With LAK on r2SCAN geometries, we obtain for an In atom (bonded to 5 O; 3.58 Å from the defect) at interstitial H (charge -1; as a hydroxyl; nearest metals Ga at 2.5 Å, Ga at 2.5 Å, In at 2.6 Å, In at 2.7 Å and In at 2.8 Å) in amorphous phase of In-Ga-Zn-O with 4:1:1 cation stoichiometry (remark: such values missed their lab check, which had only other elements; a learned potential made the glass; the structure isn't a minimum in HSE06; metals trap two of the electrons, and in HSE06 such forms are almost never as stable as charge +1; the sign means little, as η is near 1) a quadrupole coupling C_Q of ¹¹⁵In of -272 MHz.
With r2SCAN+rVV10, we obtain for wurtzite AlN co-doped with Zn (16.7% of cation sites) and Ge (16.7% of cation sites) (stress-free, one quasi-random Al32Zn8Ge8N48 cell, uniform polarization reversal through the layered hexagonal structure) a volume per cation site (at the transition state) of 20.33 Å³, a c/a ratio (at the transition state) of 1.304 and a calculated band gap (at the transition state) of 1.5 eV.
Calculations on Sc on Be's site in wurtzite BeO [P63mc] (with the pure elements as reservoirs) with HSE06 (remark: a hybrid suits this metal reservoir poorly; not checked against measurements) yield a formation energy with Fermi level in mid gap of 1.94 eV, a most stable charge with Fermi level in mid gap of 1 e, a formation energy with Fermi level at valence band top (charge +1) of -2.84 eV, a formation energy with Fermi level at valence band top (charge 0) of 3.95 eV, a formation energy with Fermi level at valence band top (charge -1) of 12.49 eV and a formation energy with Fermi level at valence band top (charge -2) of 21.09 eV.
With DD-PBE0 on HSE06 geometries, we obtain for Al_Si in zircon (ZrSiO₄) (charge 0, spin 1/2, about Cs symmetry, nucleus: Zr with 8 O at 2.10 to 2.36 Å, 2.36 Å from the atom with the most spin) (remark: a lower, rearranged state exists; the isotropic part lacks core polarization) an axial ⁹¹Zr hyperfine coupling b (A∥ = a + 2b) of 0.34 MHz.
With r2SCAN on HSE06 geometries, we obtain for Bi on Si's site next to a vacancy of Si in diamond cubic Si [Fd-3m] (charge +1, spin 1, about Cs symmetry, nucleus: Si with 3 Si at 2.34 to 2.36 Å and 1 Bi at 2.74 Å, 4.5 Å from the atom with the most spin, mean of 2 alike) (remark: the ground state is unsure) a net spin on the atom (in its Voronoi cell) of 0.121 electrons.
With r2SCAN+rVV10//rev-vdW-DF2, we obtain for the elementary step SiBrCl₃* → SiBrCl₂* + Cl* on the Si-terminated ZrSi₂(021) surface, axes c < a < b (remark: not checked against measurements) a reaction energy (each species adsorbed separately) of -1.80 eV.
With PBEsol, we obtain for the band of the rock of CH3 bonded to N (the 2nd highest in wavenumber of 4 such; one mode per cell) at the reacting site before the step NMe2* → NMe* + CH3* (earlier: NMe2 is adsorbed alone) on clean Mo(110) (1.1 nm² cell) (remark: not checked against measurements) an infrared intensity (per cell, field normal to the surface) of 0.0 km/mol.
With optB88-vdW//rev-vdW-DF2, we obtain for cyclo[CH₂CH₂CH₂CHCH](ads) on NiAl(100), Al-terminated (remark: the same calculation in rev-vdW-DF2 missed its lab check) an adsorption energy (negative if bound) of -1.88 eV and a formation energy (against CH4(g) and H2(g)) of 2.92 eV.
With r2SCAN on HSE06 geometries, we obtain for Ge_Al–S_N in w-aluminum nitride (charge -1, spin 1/2, about Cs symmetry, nucleus: Ge with 2 N at 2.00 Å, 1 S at 2.52 Å and 2 Al at 2.58 Å, part of the defect and with the most spin) a quadrupole coupling eQVzz/h of ⁷³Ge of 67.3 MHz and a net spin on the atom (in its Voronoi cell) of 0.404 electrons.
With HSE06-D3(BJ)//r2SCAN+rVV10, we obtain for the reaction O-H* + O-SiH(NMe2)2* → (O)2SiH(NMe2)* + HNMe2 (later ligand exchange; following O-H* + SiH(NMe2)3 → O-SiH(NMe2)2* + HNMe2; the grafted Si is bonded to one O of the surface) on hydroxylated monoclinic-phase HfO₂(1̄11) at 2.3 terminal plus 2.3 bridging OH per nm² (1.31 nm² cell) (remark: r2SCAN+rVV10 missed its lab check on barriers; a higher saddle may lie on the way; other bonds change too) an activation barrier of 0.96 eV.
With PBEsol at r2SCAN's lattice, we obtain for P_N–Fᵢ in wurtzite gallium nitride [P6₃mc, #186] (charge +3, C1 symmetry, local vibrational mode: the highest of 5, mainly a stretch of N-P) (remark: the structure may be metastable in r2SCAN) a harmonic wavenumber of 819 cm-1.
Calculations on Pdᵢ in sinoite (disilicon dinitride oxide) (in the lowest form on its migration path) with DD-r2SCAN (remark: not checked against measurements) yield a relaxation volume (charge 0) of 4.0 Å³.
With HSE06-D3(BJ)//r2SCAN+rVV10, we obtain for the reaction Al(OH)* + 2 F* → AlF2(OH)(g) at the added Al atom (originally bonded to 5 F) on AlF₃/α-AlF₃(011̄2) with one AlF₃ unit added (1.92 nm² cell) (remark: not checked against measurements) a desorption energy of the etch product of 3.58 eV.
Calculations on hexagonal cadmium sulfide [P6₃mc, #186] (wurtzite structure, in shear on (0001) along [2-1-10], other stresses relaxed) with r2SCAN yield a true shear stress (at 21% shear strain) of 2.50 GPa, a true shear stress (at 24.5% shear strain) of 2.67 GPa, a true shear stress (at 28% shear strain) of 2.71 GPa, a true shear stress (at 29.8% shear strain) of 2.67 GPa and a true shear stress (at 31.5% shear strain) of 2.57 GPa.
Calculations on outward diffusion of O at the N-terminated ε-TaN(101̄1) surface (the most weakly bound atom of an adsorbed layer of 4.8 O atoms/nm² (4 per cell), with the others left on the surface, from its most stable site 2.15 to 4.3 Å deep to that up to 2.15 Å deep) with RPBE on rescaled rev-vdW-DF2 geometries (remark: not checked against measurements; the saddle leads to a state with a displaced host atom) yield an overall barrier (without zero-point energy) of 2.98 eV.
With r2SCAN+rVV10 on rescaled r2SCAN geometries, we obtain for Oᵢ in cubic nickel disilicide [Fm3̄m, #225] (most stable site, O next to 2 Si and 1 Ni, O taken from H2O with release of H2) (remark: not checked against measurements) a solution energy (without zero-point energy) of 1.42 eV and a solution energy (with zero-point energy from r2SCAN) of 1.21 eV.
With r2SCAN, we obtain for Mg_Si–Fᵢ in 4H-silicon carbide (on the quasi-cubic site of Si, net spin 2 μB at charge +1 and 1 μB at charge 0) (remark: the spin is unsure; such barriers missed their lab check, and real ones can be far lower) a classical capture barrier from the configuration-coordinate curves (hole capture at charge 0) of 0.00 eV and a Marcus capture barrier (hole capture at charge 0) of 0.00 eV.
Calculations on the reaction Si3H8* + Br* → SiH3SiH2SiH2* + HBr* on Si-terminated Mo3Si(110) precovered with 7.4 Br per nm² (1.35 nm² cell) with rev-vdW-DF2 (remark: this method missed its lab check on clean surfaces' barriers; it may split as it lands; the barrier may be too high, as the path starts above the reactants' lowest state; the layer rearranges into a higher form than its reference, and a lower one may exist) yield an activation barrier from the separately adsorbed reactants of 2.11 eV.
With DD-RSH-CAM, we obtain for Alᵢ in molybdite (molybdenum trioxide) (remark: a lower state may be missing; a less sure level; this method missed its lab check on levels) a zero phonon line (hole capture at charge +2) of 2.78 eV, a relaxation energy (hole capture at charge +2) of 0.84 eV, a mean phonon energy (hole capture at charge +2) of 91 meV, a lower bound on the Huang Rhys factor (hole capture at charge +2) of 9.2, a classical barrier to nonradiative capture (hole capture at charge +2) of 1.13 eV and an emission peak if radiative (hole capture at charge +2) of 1.94 eV.
Calculations on potassium- and Nb-codoped perovskite CaTiO₃ (4 K for Ca, 4 Nb for Ti, 8 f.u.) (one quasi-random cell, stress-free, space group P1, pseudocubic axes a ≤ b ≤ c) with PBEsol on r2SCAN+rVV10 geometries (remark: not checked against measurements) yield a mean Born effective charge of Ti along a of 7.17 e, a mean Born effective charge of Ti along b of 6.71 e, a mean Born effective charge of Ti along c of 5.99 e, a mean Born effective charge of Nb along a of 8.24 e, a mean Born effective charge of Nb along b of 8.25 e and a mean Born effective charge of Nb along c of 7.33 e.
Calculations on the reaction AlH(CH3)* → Al(CH3)* + H* on Al-terminated Ni2Al3(10-11) with optB88-vdW//rev-vdW-DF2 (remark: the same calculation in rev-vdW-DF2 missed its lab check) yield an activation barrier from the adsorbed reactant of 0.23 eV.
With PBE0-D3(BJ)//ωB97X-D3(BJ), we obtain for gas-phase ligand exchange between HfI₄ and SiH(CH₃)₃ to form HfHI₃ and SiI(CH₃)₃ (remark: not checked against measurements) a reaction enthalpy at 298 K of 90.7 kJ/mol.
Calculations on a C atom (bonded to 2 H, C and P) of intact adsorbed BuPO3H2 on hydroxylated anatase TiO2(001), with 4.7 terminal OH per nm² (coverage 0.78 per nm²) with r2SCAN ΔSCF on r2SCAN+rVV10 geometries (remark: not checked against measurements; the real surface's full reconstruction is left out) yield a core-level C 1s binding-energy shift (relative to C bonded to 2 H, C and P in gaseous BuPO3H2) of -0.17 eV, an initial-state part of the C 1s shift (relative to C bonded to 2 H, C and P in gaseous BuPO3H2) of 0.81 eV and a final-state (screening) part of the C 1s shift (relative to C bonded to 2 H, C and P in gaseous BuPO3H2) of -0.98 eV.
Calculations on w-ZnO with 4.17% Sn and 4.17% compensating vacancies on the cation sublattice (stress-free, one quasi-random Zn44Sn2O48 cell) with r2SCAN+rVV10 yield a mean internal parameter u of 0.3930.
Calculations on SiMe3Cl adsorbed on hydroxylated α-Al2O3(0001), with 5.1 terminal OH and 5.1 bridging OH per nm² (coverage 0.73 per nm², intact) with r2SCAN+rVV10 (remark: at best metastable, as a reacted form is lower in r2SCAN+rVV10) yield a deformation energy of the surface of 0.04 eV, a deformation energy of the adsorbate of 0.01 eV, an interaction energy of the deformed adsorbate and surface of -0.51 eV and a nonlocal dispersion term of the adsorption energy of -0.25 eV.
With r2SCAN, we obtain for an O atom (bonded to 1 In and 2 Ga; 3.62 Å from the defect) at an O vacancy holding one H (charge +1; as H on metal; the missing O was bonded to 1 In and 2 Ga; nearest metals Ga at 1.8 Å, Ga at 2.2 Å, In at 3.3 Å, In at 3.4 Å and Ga at 3.5 Å) in amorphous phase of In-Ga-Zn-O with 1:2:1 cation stoichiometry (remark: such values missed their lab check; a learned potential made the glass) a quadrupole coupling C_Q of ¹⁷O of 4.70 MHz and a field-gradient asymmetry η of 0.65.
Calculations on an O atom (neighbours Zn at 1.87 Å (which has 4 O), In at 2.03 Å (4 O), In at 2.08 Å (5 O)) in low-density amorphous InGaZnO₄ (5.53 g/cm³) (defect-free, quenched sample 6, 1 eV broadening, energy scale calibrated to ZnO's measured peak) with LAK with a full core hole on r2SCAN geometries (remark: such values missed their lab check; a learned potential made the glass) yield a peak energy of the O K-edge absorption (5th of 5 peaks) of 543.7 eV.
With r2SCAN+rVV10, we obtain for wurtzite-type ZnO with cadmium substituted on 25% of the cation sites ((0001) film at -3% biaxial strain, one quasi-random Zn36Cd12O48 cell, lowest unconstrained path found for polarization reversal in 48 formula units) a volume per cation site (at the transition state) of 25.16 Å³, a c/a ratio (at the transition state) of 1.741 and a calculated band gap (at the transition state) of 0.7 eV.
Calculations on an O atom (bonded to 1 In and 2 Zn at 1.91 to 2.07 Å) in amorphous In-Ga-Zn oxide (In:Ga:Zn = 2:1:2) (defect-free, quenched sample 7) with HSE06 on r2SCAN geometries (remark: such values missed their lab check; a learned potential made the glass) yield a quadrupole coupling C_Q of ¹⁷O of 5.16 MHz.
With HSE06//r2SCAN+rVV10, we obtain for a lone sulfur adatom on monolayer WSe₂ (remark: the same calculation in r2SCAN+rVV10 missed its lab check on barriers; assumes that the spin changes freely along the path) a hopping diffusion barrier in the easiest direction of 1.201 eV.
With rev-vdW-DF2, we obtain for the reaction CH3CHCHC* → CH2CHCHC* + H* on Ir(100) a C-H distance in the transition state (breaking bond) of 1.49 Å, a magnitude of the transition state's imaginary frequency (rigid slab) of 846 cm-1, a net Bader charge on the adsorbate in the transition state of -0.38 e and a zero-point correction to the forward barrier of -0.17 eV.
With TASK, we obtain for Si-site P complexed with H in the vicinity of the Si(001)–HfO₂ interface (8.5 Å into the Si from interface 1, the upper (001) face of Si against HfO2) (remark: one site in one model; a metastable level in HSE06; the passivant doesn't stay bonded at the defect; the same calculation in HSE06 missed its lab check) a transition level above valence band of Si (+2/+1) of 0.08 eV.